Crystal & Symmetry & Functional & Energy offset between the first and second valence bands [eV] \\
\hline
C8H6N2 & P212121 & r2SCAN+rVV10 & 0.00 \\
C$_{11}$H$_{13}$NO & No. 4 & r2SCAN+rVV10 & 0.09 \\
YIn(AsO4)2 & I-4m2 & r2SCAN & 0.06 \\
Mg1 O6 Ra2 U1 & No. 225 & r2SCAN & 0.00 \\
CuCoS2 & R-3m & r2SCAN & 0.00 \\
Cs2 F6 Na1 Pr1 & No. 225 & r2SCAN & 0.00 \\
Ag1 Li1 Se1 & No. 70 & r2SCAN & 0.35 \\
Mg1 S2 Zn1 & No. 31 & r2SCAN & 0.00 \\
C$_{8}$H$_{11}$BO$_{4}$ & No. 2 & r2SCAN+rVV10 & 0.01 \\
Bi1 F5 Tl2 & No. 71 & r2SCAN & 0.23 \\
Fr2TbAgBr6 & Fm-3m & r2SCAN+rVV10 & 0.00 \\
C$_{12}$H$_{8}$IN$_{3}$ & No. 2 & r2SCAN+rVV10 & 0.06 \\
Ge1 Li1 O4 Rh1 & No. 74 & r2SCAN & 0.00 \\
F9 Ga2 In3 & No. 167 & r2SCAN & 0.00 \\
Bi2 Sb1 Te6 Tl3 & No. 12 & r2SCAN+rVV10 & 0.75 \\
Cd2(PO4)F & C2/c & r2SCAN & 0.01 \\
C12H8N2O5 & C2/c & r2SCAN+rVV10 & 0.29 \\
RbErTe4 & P4/nbm & r2SCAN+rVV10 & 0.77 \\
B1 O2 Se1 Y1 & No. 36 & r2SCAN & 0.32 \\
Ag2AlSbS4 & P1 & r2SCAN & 0.33 \\
O4 Rh1 Sb1 & No. 74 & r2SCAN & 0.00 \\
C$_{16}$H$_{10}$BrNO$_{4}$ & No. 2 & r2SCAN+rVV10 & 0.00 \\
Ba2 Bi1 Ca2 O1 P1 & No. 107 & r2SCAN+rVV10 & 0.00 \\
Cd1 Mg1 Rb4 Sn2 & No. 12 & r2SCAN & 0.33 \\
Cl1 Cs1 N1 O4 Tc1 & No. 19 & r2SCAN & 0.00 \\
Ca1 Cu1 Se2 Te1 Y1 & No. 63 & r2SCAN+rVV10 & 0.09 \\
C4H5LiO6 & P21 & r2SCAN+rVV10 & 0.00 \\
Ac3 K3 S8 Zr1 & No. 166 & r2SCAN+rVV10 & 0.00 \\
Al3 F12 K1 Rb2 & No. 166 & r2SCAN & 0.00 \\
Ga1 Ho3 S6 & No. 36 & r2SCAN & 0.05 \\
C$_{12}$H$_{17}$NOZn & No. 2 & r2SCAN+rVV10 & 0.24 \\
Al(OH)$_{2}$Cl·2H$_{2}$O & No. 15 & r2SCAN+rVV10 & 0.00 \\